Calculated properties

At the HSE06 on r2SCAN geometries level, an In atom (bonded to 5 O; 3.86 Å from the defect) at interstitial H (charge +1; as a hydroxyl; nearest metals Zn at 2.4 Å, Zn at 2.5 Å, In at 2.6 Å, In at 2.8 Å and Ga at 3.3 Å) in amorphous InGaZnO4 quenched at 3 K/ps (remark: such values missed their lab check, which had only other elements; a learned potential made the glass) shows a ¹¹⁵In quadrupolar coupling constant C_Q of -326 MHz.